Ge/Si0.03125Ge0.96875 on Si0.25Ge0.75(001) by HSE06 + SOC -> conduction band lineup (Si0.03125Ge0.96875 measured from Ge) 0.00588 eV, valence band lineup (Ge measured from Si0.03125Ge0.96875) 0.0295 eV, theoretical bandgap of Ge 0.704 eV, theoretical bandgap of Si0.03125Ge0.96875 0.739 eV
Co(0001) (P63/mmc)/MgBr2(0001) (P-3m1) junction by r2SCAN+rVV10 (remark: this method failed a lab check: work of separation) -> work per unit area to separate the interface into two free surfaces 0.308 J/m²
PdHg(101) (P4/mmm)/ZnSnF6(11-20) (R-3) junction by r2SCAN+rVV10 (remark: this method failed a lab check: work of separation) -> work per unit area to separate the interface into two free surfaces 0.360 J/m²
TlBr(110) (Pm-3m)/CuGaS2(101) (I-42d) junction by r2SCAN+rVV10 -> work per unit area to separate the interface into two free surfaces 0.504 J/m², shortest nearest-neighbor distance across the interface 2.47 Å, interface dipole potential -1.53 eV